Within r2SCAN with semicore states, an O atom (bonded to 3 In and 1 Zn at 2.01 to 2.24 Å) in a-InZnO (In:Zn = 5:1) (no defects, quench #4) (remark: such values missed their lab check; a learned potential made the glass) is found to have a quadrupole coupling C_Q of ¹⁷O of 2.55 MHz.

Within r2SCAN on r2SCAN+rVV10 geometries, a surface Ta atom (bonded to H and 10 Ta, and to N and Si of the adsorbate; 0.2 Å above the adsorbate-free surface's top heavy atom) beside reacted trisilylamine (split into H3NSi3 (on Ta) and 6 × H (on Ta)) on clean Ta(110) (at a coverage of 0.81/nm²) (remark: other products may be lower) is found to have a Bader charge of Ta (ground state) of 0.57 e and a Bader charge of Ta (with the core hole, counting its charge) of -0.15 e.

Within DFT-HSE06, a substitutional Pd impurity at the Si site (Pd$_{Si}$) in orthorhombic Si$_{2}$CN$_{4}$ [Aea2, #41] is found to have a distance from the Pd atom to its nearest neighbour, N (charge -2) of 2.08 Å, a displacement of the Pd atom from the lattice site (charge -2) of 0.56 Å, a distance from the Pd atom to its nearest neighbour, N (charge -3) of 2.09 Å, a displacement of the Pd atom from the lattice site (charge -3) of 0.83 Å, a distance from the Pd atom to its nearest neighbour, N (charge -4) of 2.05 Å and a displacement of the Pd atom from the lattice site (charge -4) of 0.66 Å.

Within DFT-r2SCAN, B at the Σ19 (331)[1$\bar{1}$0] symmetric-tilt GB of fcc Cu (solute coverage 0.9 atoms/nm²) (remark: this method missed its lab check) is found to have a segregation energy from its most stable site in bulk Cu (negative if bound) (most stable site) of -1.63 eV.

A Zn atom (bonded to 5 O; 2.56 Å from the defect) at interstitial H (charge -1; as a hydroxyl; nearest metals Ga at 2.5 Å, Zn at 2.5 Å, Zn at 2.6 Å, Ga at 2.7 Å and In at 2.9 Å) in amorphous multicomponent oxide with In, Ga and Zn cations in a mole ratio of 1:3:2 was studied in DFT-r2SCAN (remark: such values missed their lab check; a learned potential made the glass; metals trap two of the electrons, and in HSE06 such forms are almost never as stable as charge +1; includes a lasting rearrangement of the glass), where its quadrupole coupling C_Q of ⁶⁷Zn equals -16.2 MHz and its field-gradient asymmetry η equals 0.65.

Within DFT-PBEsol, Cu randomly substituted for Ni in cubic NiAl intermetallic [Pm$\bar{3}$m, #221] (defect-to-lattice-site ratio 6.1:100, corresponding to 12% of the nickel positions) is found to have a root-mean-square displacement of the atoms from their lattice sites of 0.03 Å and a largest principal strain against the perfect crystal at equal volume (in any cell, uncertain by up to 2 points) of 0.4 %.

The etch step (*Si)2(*SiF)SiF → the surface without it + SiF2(g) (SiF2 leaving, with its neighbour's F; doped with P; P in place of a subsurface Si, two bonds from the site) on F-Si(100) surface (2×1, 1 F on each dimer atom) (in-plane cell area of 1.18 nm²) was studied in r2SCAN+rVV10 (remark: this method missed its lab check on barriers; a state is metallic, and so sensitive to the k-mesh; for the first to leave a perfect terrace; for very heavy doping, and the dopant's effect is uncertain by about 0.1 eV; the saddle may be that of another motion), where its activation barrier equals 3.93 eV, its reverse barrier (from an intermediate) equals 0.98 eV and its overall barrier (largest rise from any state to a later one, desorption included) equals 4.32 eV.

A surface O atom (bonded to 2 Hf, and to Ta of the adsorbate; 0.1 Å above the adsorbate-free surface's top heavy atom) beside reacted Ta(NMe2)5 (split into C8H24N4Ta (on Hf and O) and C2H6N (on Hf)) on clean monoclinic HfO$_{2}$(001) slab (at a coverage of 0.95/nm²) was studied in PBEsol ΔSCF on r2SCAN+rVV10 geometries (remark: its lab check passed, but had no case like this; the surface is metastable, as it has a lower form; includes a rearrangement of the slab; other products may be lower), where its core-level O 1s binding energy (from the vacuum level of the adsorbate-free surface, calibrated to one measured line) equals 536.16 eV and its core-level O 1s binding-energy shift (relative to the substrate's own line) equals -0.03 eV.